DFT results

Within r2SCAN+rVV10, a shorted capacitor of polar (Pca21) Hf0.5Zr0.5O2 (001) between RuAl(110) electrodes (8 cation planes thick, ordered alloy, CsCl-type RuAl strained to fit the film, abrupt single-domain model, polarization counted from cubic fluorite, with 1/2 N added for each outermost cation at its top interface, polarized away from the top interface, at the interface that the polarization points away from) (remark: not checked against measurements) is found to have an areal number density of film N to electrode Ru contacts of 7.6 per nm², a shortest contact distance between film N and electrode Ru atoms of 2.02 Å, an average length of interfacial contacts between N atoms of the film and Ru atoms of the electrode of 2.18 Å, an areal number density of film O to electrode Ru contacts of 10.1 per nm², a shortest contact distance between film O and electrode Ru atoms of 2.08 Å and an average length of interfacial contacts between O atoms of the film and Ru atoms of the electrode of 2.27 Å.